Calculations on the reaction Si* + 2 Zn(CH3)2(g) → [2 Zn in Si's place]* + Si(CH3)4(g) at a top Si atom (originally bonded to 4 O) on amorphous SiO2 containing 1.4 free OH per nm² (in-plane supercell area: 1.45 nm2) with rev-vdW-DF2//r2SCAN+rVV10 (remark: not checked against measurements; another Si also takes a fifth neighbour, which the equation doesn't show; one patch of a glass that a learned potential made; the site is in a strained three-membered ring; the surface is metastable, as it has a lower form) yield a ΔE_conv of 0.13 eV. With RPBE//r2SCAN+rVV10, we obtain for the reaction Sc* + Ga(CH3)3(g) → [1 Ga in Sc's place]* + Sc(CH3)3(g) at a top Sc atom (originally bonded to 5 O) on adsorbate-free Sc2O3(111) (bixbyite) (in-plane supercell area: 1.67 nm2) (remark: not checked against measurements) a ΔE_conv of 5.03 eV.